Compound	Symmetry	Theory	Onset of direct absorption at 1 per μm [eV]	Calculated onset above band gap [eV]	Onset of direct absorption at 10 per μm [eV]	Direct absorption at 589 nm [per μm]	Efficiency of an ideal solar cell 0.5 μm thick by direct absorption [%]
orthorhombic BaBeBr<sub>4</sub>	#52	r2SCAN+rVV10 shifted to the HSE06 gap	6.15	0.37	6.56	0.00	0.0
C18H16	P21/c	r2SCAN+rVV10 shifted to the HSE06 gap	4.49	0.28	5.20	0.00	0.0
rhombohedral K<sub>2</sub>Pb(SeO<sub>4</sub>)<sub>2</sub>	#166	r2SCAN shifted to the HSE06 gap	5.75	0.45	5.87	0.00	0.0
monazite-type BiPO<sub>4</sub>	-	r2SCAN shifted to the HSE06 gap + SOC	4.71	0.09	4.94	0.00	0.0